DFT results

At the r2SCAN ΔSCF on r2SCAN+rVV10 geometries level, a Hf atom (bonded to 4 O, and to 3 O of the surface) of intact adsorbed Hf(OMe)4 on amorphous HfO2 with 6.7 OH per nm² (coverage 0.84 per nm²) (remark: its lab check passed, but had no case like this; one small patch, and a learned potential made the glass; less sure for a transition metal in a compound) shows a Hf 4f7/2 BE shift from the substrate signal of 0.75 eV, an initial-state contribution to the Hf 4f7/2 core-level shift relative to the substrate peak of 0.68 eV and a relaxation contribution to the Hf 4f7/2 chemical shift with respect to the substrate peak of 0.07 eV.

According to r2SCAN ΔSCF on r2SCAN+rVV10 geometries, a Hf atom (in C11H24HfN3; bonded to 3 N and 5 C, and to O of the surface) of reacted HfCp(NMe2)3 (turned into C11H24HfN3 (with H from the slab, on O)) on amorphous SiO2 with 4.1 OH per nm² (coverage 0.69 per nm²) (remark: not checked against measurements; one small patch, and a learned potential made the glass; the surface is metastable, as it has a lower form; other products may be lower; less sure for a transition metal in a compound) has a Hf 4f7/2 XPS chemical shift relative to hafnium bonded to 3 N and 5 C in gaseous cyclopentadienyl tris(dimethylamino)hafnium of 0.75 eV, an initial-state part of the Hf 4f7/2 shift (relative to Hf bonded to 3 N and 5 C in gaseous HfCp(NMe2)3) of 1.27 eV and a final-state (screening) part of the Hf 4f7/2 shift (relative to Hf bonded to 3 N and 5 C in gaseous HfCp(NMe2)3) of -0.52 eV.